Simulation summary

RuCl2(CO)3* → RuCl(CO)3* + Cl* on Ru(0001) precovered with 11.8 Si/nm², 1.02 nm² cell / RPBE//rev-vdW-DF2 (remark: the surface itself rearranges; an adsorbed state may be short-lived; it may split as it lands; the layer has a lower arrangement that the search missed; an earlier saddle may be higher) / intrinsic activation energy of the surface step, from the adsorbed reactant 0.02 eV
reaction Rh(C2H4)2(Cp)* → Rh(C2H4)2* + (Cp)* on Rh(111) precovered with 7.6 CO per nm², 1.57 nm² cell / optB88-vdW//rev-vdW-DF2 (remark: the same calculation in rev-vdW-DF2 missed its lab check on clean surfaces' barriers; DFT didn't follow the whole path) / intrinsic activation energy of the surface step, from the adsorbed reactant 0.61 eV